First-principles data

With PW91, we obtain for La2NiS4 (100) [I4/mmm] (film 11.7 angstroms in thickness) a DOS within ~0.2 eV of E_F of 0.581 states/eV per atom, a spin polarization ratio near the Fermi energy of -46.36 % and a largest local spin magnetic moment μ_spin of 0.808 Bohr magnetons. Calculations on AlB2-type zirconium diboride (11-20) (film 4.7 angstroms in thickness) with DFT-LDA yield a DOS within ~0.2 eV of E_F of 0.389 states/eV per atom. Calculations on α-Sr2VO4 [I4/mmm] with GGA-PBEsol yield a DOS within ~0.2 eV of E_F of 0.321 states/eV per atom, a spin polarization ratio near the Fermi energy of 81.89 % and a largest local spin magnetic moment μ_spin of 0.740 Bohr magnetons. Calculations on the (11-20) surface of Si2CGe [P3m1] (8.5 Å film) with WC (remark: doubtful) yield a DOS within ~0.2 eV of E_F of 0.161 states/eV per atom. Calculations on Fe2PtPd (110) [Pmmm] (film 4.3 angstroms in thickness) with GGA-PBEsol yield a DOS within ~0.2 eV of E_F of 0.893 states/eV per atom and a spin polarization ratio near the Fermi energy of -64.57 %. Calculations on MoPt2 [Immm] with optB88-vdW yield a DOS within ~0.2 eV of E_F of 0.597 states/eV per atom and a mean Fermi velocity ⟨v_F⟩ of 5.495 10⁵ m/s. With GGA-PBEsol, we obtain for alpha-iron (110) (film 17.7 angstroms in thickness) a DOS within ~0.2 eV of E_F of 1.030 states/eV per atom, a spin polarization ratio near the Fermi energy of 30.65 % and a largest local spin magnetic moment μ_spin of 2.442 Bohr magnetons. Calculations on the (10-10) surface of HfZr2N3 [P-3m1] (5.5 Å film) with vdW-DF-C09 yield a DOS within ~0.2 eV of E_F of 0.507 states/eV per atom. With PW91, we obtain for a thin (010)-oriented layer of PtZnGa8 (thickness t ≈ 12 Å (ordered-cell indices), Al substitution at the outermost Ga sites) a DOS within ~0.2 eV of E_F of 0.392 states/eV per atom. Calculations on AuIn2Sn2 (001) [C2/m] (film 6.4 angstroms in thickness) with GGA-PBE yield a DOS within ~0.2 eV of E_F of 0.443 states/eV per atom. Calculations on ZrTiGe2Si2 [F222] with GGA-PBEsol yield a DOS within ~0.2 eV of E_F of 0.351 states/eV per atom. Calculations on CoAgCu3 (010) [Imm2] (film 7.3 angstroms in thickness) with GGA-PBE (remark: doubtful) yield a DOS within ~0.2 eV of E_F of 0.936 states/eV per atom. With GGA-PBE, we obtain for NiCu3 (110) [Pmmm] (film 8.3 angstroms in thickness) (remark: doubtful) a DOS within ~0.2 eV of E_F of 0.615 states/eV per atom. With GGA-PBEsol, we obtain for the (10-10) surface of NaHg2 [P6/mmm] (13.4 Å film) a DOS within ~0.2 eV of E_F of 0.386 states/eV per atom. With GGA-PBEsol, we obtain for TiNiGe2 (100) [Pmn21] (film 9.7 angstroms in thickness) a DOS within ~0.2 eV of E_F of 0.554 states/eV per atom. Calculations on ordered W0.5Mo0.5 [Imma] with GGA-PBEsol yield a DOS within ~0.2 eV of E_F of 0.526 states/eV per atom. Calculations on the (100) surface of TiW2 [Fmmm] (6.3 Å film) with GGA-PBE yield a DOS within ~0.2 eV of E_F of 1.316 states/eV per atom. With GGA-PBE, we obtain for the (10-11) surface of Ni3S2 [R32] (4.1 Å film) a DOS within ~0.2 eV of E_F of 0.750 states/eV per atom. With WC, we obtain for C54 titanium disilicide (100) [Fddd] (film 4.8 angstroms in thickness) a DOS within ~0.2 eV of E_F of 0.619 states/eV per atom. Calculations on Hf2TiCN2 (010) [Imm2] (film 6.8 angstroms in thickness) with DFT-LDA yield a DOS within ~0.2 eV of E_F of 0.276 states/eV per atom. Calculations on Ru2Pt (110) [C2/m] (film 5.2 angstroms in thickness) with GGA-PBEsol yield a DOS within ~0.2 eV of E_F of 1.366 states/eV per atom. With GGA-PBEsol, we obtain for rock-salt hafnium nitride (001) [Fm-3m] (film 20.4 angstroms in thickness) a DOS within ~0.2 eV of E_F of 0.322 states/eV per atom. With GGA-PBEsol, we obtain for ordered Ta0.5Nb0.5C (110) [P4/mmm] (film 6.7 angstroms in thickness) a DOS within ~0.2 eV of E_F of 0.395 states/eV per atom. Calculations on CuAl3 [C2/m] with GGA-PBEsol yield a DOS within ~0.2 eV of E_F of 0.348 states/eV per atom and a mean Fermi velocity ⟨v_F⟩ of 11.03 10⁵ m/s. With DFT-LDA, we obtain for the (11-20) surface of TaPbSe2 [P-6m2] (7.0 Å film) (remark: doubtful) a DOS within ~0.2 eV of E_F of 0.401 states/eV per atom. With r²SCAN+rVV10, we obtain for LaRhGe3 [I4mm] a DOS within ~0.2 eV of E_F of 0.311 states/eV per atom. Calculations on a thin (001)-oriented layer of hafnium carbide (~12 Å thick, outermost Hf replaced by Nb) with GGA-PBE yield a DOS within ~0.2 eV of E_F of 0.177 states/eV per atom. Calculations on a (110) film of RuIrSi2 (about 15 Å thick, with Pd for the outermost Ru) with rev-vdW-DF2 yield a DOS within ~0.2 eV of E_F of 0.554 states/eV per atom. Calculations on NbW2 (001) [I4/mmm] (film 4.8 angstroms in thickness) with GGA-PBE yield a DOS within ~0.2 eV of E_F of 2.038 states/eV per atom. Calculations on the (11-20) surface of In2NSb [R3m] (5.8 Å film) with GGA-PBE yield a DOS within ~0.2 eV of E_F of 0.222 states/eV per atom. Calculations on orthorhombic nickel germanide with GGA-PBEsol yield a DOS within ~0.2 eV of E_F of 0.272 states/eV per atom. Calculations on IrNiSi2 (100) [Pmn21] (film 3.5 angstroms in thickness) with DFT-LDA yield a DOS within ~0.2 eV of E_F of 0.708 states/eV per atom.